Simulation summary

| Crystal | Space group | Functional | Remark | Result |
|---|---|---|---|---|
| PtMnSeS<sub>3</sub> | Pm, No. 6 | r²SCAN+rVV10 | not the ground state | average distance from Se to its 3 nearest neighbors 2.490 Å; average distance from S to its 3 nearest neighbors 2.375 Å |
| Pt<sub>2</sub>TaSeS<sub>4</sub>Te | Cm, No. 8 | r²SCAN+D3(BJ) | - | average distance from Se to its 3 nearest neighbors 2.556 Å; average distance from S to its 3 nearest neighbors 2.449 Å |
| monoclinic SSeTeY₂ | Cm, monoclinic | r²SCAN+D3(BJ) | - | average distance from Se to its 3 nearest neighbors 2.941 Å; average distance from Te to its 3 nearest neighbors 3.006 Å |
| Hf<sub>2</sub>Te<sub>3</sub>Se | Pm, No. 6 | r²SCAN+D3(BJ) | - | average distance from Se to its 3 nearest neighbors 2.663 Å; average distance from Te to its 3 nearest neighbors 2.878 Å |
| W<sub>4</sub>Se<sub>3</sub>Te<sub>5</sub> | Cm, No. 8 | r²SCAN+rVV10 | - | average distance from Se to its 3 nearest neighbors 2.548 Å |
| indium copper hafnium selenide InCuHfSe<sub>3</sub> | P2<sub>1</sub>/m, No. 11 | r2SCAN meta-GGA | - | average distance from Se to its 3 nearest neighbors 2.599 Å |
| NbMo<sub>2</sub>TiTe<sub>3</sub>Se<sub>5</sub> | Pm, No. 6 | r²SCAN+rVV10 | - | average distance from Se to its 3 nearest neighbors 2.552 Å; average distance from Te to its 3 nearest neighbors 2.774 Å |
| barium scandium gold selenide BaScAuSe<sub>3</sub> | P2<sub>1</sub>/m, No. 11 | HSE06 hybrid DFT | - | average distance from Se to its 3 nearest neighbors 2.715 Å |
| W<sub>2</sub>NbS<sub>3</sub>Se<sub>3</sub> | Cm, No. 8 | r²SCAN+D3(BJ) | - | average distance from Se to its 3 nearest neighbors 2.556 Å |
| PtSn<sub>2</sub>NbTe<sub>2</sub>Se<sub>6</sub> | P-1, No. 2 | r²SCAN+D3(BJ) | - | average distance from Se to its 3 nearest neighbors 2.658 Å |
| niobium tin selenide NbSn<sub>2</sub>Se<sub>6</sub> | C2/m, No. 12 | r²SCAN+D3(BJ) | - | average distance from Se to its 3 nearest neighbors 2.684 Å |
| W<sub>4</sub>Se<sub>2</sub>STe<sub>5</sub> | Cm, No. 8 | r²SCAN+rVV10 | - | average distance from Se to its 3 nearest neighbors 2.547 Å; average distance from S to its 3 nearest neighbors 2.428 Å |
| Mo<sub>2</sub>SSe<sub>3</sub> | Pm, No. 6 | r²SCAN+rVV10 | - | average distance from Se to its 3 nearest neighbors 2.586 Å |
| Ni<sub>2</sub>SnSe<sub>2</sub>S | C2/m, No. 12 | DFT (PBEsol) | - | average distance from Se to its 3 nearest neighbors 2.366 Å; average distance from S to its 3 nearest neighbors 2.248 Å |
| Mo<sub>2</sub>WSTe<sub>3</sub>Se<sub>2</sub> | Cm, No. 8 | r²SCAN+rVV10 | - | average distance from Se to its 3 nearest neighbors 2.535 Å; average distance from Te to its 3 nearest neighbors 2.722 Å |
| NbAgSeS<sub>2</sub> | Cmc2<sub>1</sub>, No. 36 | r2SCAN meta-GGA | doubtful: the result may have an error that comes from the set-up or the analysis | average distance from Se to its 3 nearest neighbors 2.703 Å; average distance from S to its 3 nearest neighbors 2.535 Å |
| Zr<sub>2</sub>Hf<sub>2</sub>SeS<sub>3</sub>Te<sub>4</sub> | Cm, No. 8 | r²SCAN+D3(BJ) | - | average distance from Se to its 3 nearest neighbors 2.716 Å; average distance from S to its 3 nearest neighbors 2.592 Å |
| In<sub>3</sub>Lu<sub>3</sub>Te<sub>5</sub>Se | Cm, No. 8 | HSE06 hybrid DFT | - | average distance from Se to its 3 nearest neighbors 2.794 Å; average distance from Te to its 3 nearest neighbors 3.052 Å |
| Sc<sub>4</sub>Se<sub>3</sub>STe<sub>2</sub> | Cm, No. 8 | r²SCAN+rVV10 | - | average distance from Se to its 3 nearest neighbors 2.677 Å; average distance from S to its 3 nearest neighbors 2.772 Å |
| Ti<sub>2</sub>HfTe<sub>5</sub>Se | Cc, No. 9 | r²SCAN+D3(BJ) | - | average distance from Se to its 3 nearest neighbors 2.583 Å; average distance from Te to its 3 nearest neighbors 2.805 Å |
| Hf<sub>2</sub>ZrSe<sub>3</sub>S<sub>3</sub> | Cm, No. 8 | r²SCAN+D3(BJ) | - | average distance from Se to its 3 nearest neighbors 2.671 Å; average distance from S to its 3 nearest neighbors 2.543 Å |
| Ga<sub>8</sub>SeS<sub>7</sub> | Cm, No. 8 | rev-vdW-DF2 | - | average distance from Se to its 3 nearest neighbors 2.450 Å; average distance from S to its 3 nearest neighbors 2.354 Å |
| PdGeS2Se | C2/m | r²SCAN+rVV10 | - | average distance from Se to its 3 nearest neighbors 2.419 Å |
| Zr<sub>4</sub>AsSeS<sub>4</sub> | Cm, No. 8 | r2SCAN meta-GGA | - | average distance from Se to its 3 nearest neighbors 2.689 Å; average distance from S to its 3 nearest neighbors 2.591 Å |